Within RPBE//r²SCAN+rVV10, the reaction O-SiH3* + glycol → O-SiH2(OCH2CH2OH)* + H2 (co-reactant's ligand exchange; following O-H* + SiH3(NiPr2) → O-SiH3* + HNiPr2; the grafted Si is bonded to one O of the surface) on (101) surface of α-cristobalite SiO2 with 4.9 Q³ silanols per nm² (cell area 1.63 nm²) (remark: not checked against measurements) is found to have an adsorption energy prior to reaction (negative values indicate binding) of -0.23 eV, an overall reaction energy ΔE (isolated reactants → isolated products) of -0.93 eV, a ΔE from infinitely separated reactants to infinitely separated products for the best of the sites tested of -0.85 eV, an E(adsorbed products before desorption) − E(separated reactants) of -0.91 eV and an energy required to desorb the gaseous product of -0.02 eV.